Computed values

At the PET-OMat-S (machine-learned potential) level, the (100) surface of ScPd7As2 (space group I4/mmm) (6.0 Å film) shows a surface energy σ of 1.18 J/m².

According to PBEsol, La3Co(100) (space group Pnma) (t_film = 3.5 Å) has a surface energy σ of 1.09 J/m².

According to PBEsol, K2MgCoH6(11-20) (space group P-3m1) (t_film = 8.6 Å) has a surface energy σ of 0.28 J/m².

According to EAM (force field), TaCu2(11-20) (space group P6/mmm) (t_film = 4.2 Å) has a surface energy σ of 1.62 J/m².

According to vdW-DF2, the (10-10) surface of Sr2Mg6Sn3 (space group P-62m) (7.5 Å film) (remark: doubtful: it includes the strain energy of another functional's geometry) has a surface energy σ of 0.55 J/m².

At the r2SCAN+D3(BJ)-ATM level, V(001) (space group Pm-3n) (t_film = 11.2 Å) shows a surface energy σ of 3.15 J/m². Experimentally, V (bcc, Im-3m) has a mean surface energy of 2.5 J/m².

According to PBEsol, the (110) surface of Rb2HgO2 (space group I4/mmm) (8.7 Å film) has a surface energy σ of 0.16 J/m².

According to r²SCAN, the (0001) surface of Ca3Mg4 (space group P63/m) (5.4 Å film) has a surface energy σ of 0.58 J/m².

According to LDA, the (110) surface of Pb2SSe (space group I41/amd) (10.6 Å film) (remark: doubtful: it includes the strain energy of another functional's geometry) has a surface energy σ of 0.59 J/m².

According to PBEsol, the (11-20) surface of Co2Ag2Cu (space group R3m) (5.3 Å film) has a surface energy σ of 1.49 J/m².

At the PBEsol level, the (100) surface of InGa4As5 (space group I-4m2) (6.1 Å film) shows a surface energy σ of 0.69 J/m².

At the r2SCAN+SOC level, WRh2(001) (space group I4_1/amd) (t_film = 22.9 Å) shows a surface energy σ of 3.32 J/m².

At the PBEsol level, Sc2Te3(010) (space group Immm) (t_film = 14.4 Å) shows a surface energy σ of 0.35 J/m².

According to r²SCAN, the (010) surface of Ta5W (space group Cmmm) (13.8 Å film) has a surface energy σ of 2.63 J/m².

According to MACE-MPA-0 (machine-learned potential), B1 NpS(001) (t_film = 8.1 Å) has a surface energy σ of 0.83 J/m².

According to LAK, Na3Ca2BiO6(001) (space group Fddd) (t_film = 10.0 Å) (remark: doubtful: it includes the strain energy of another functional's geometry) has a surface energy σ of 1.12 J/m².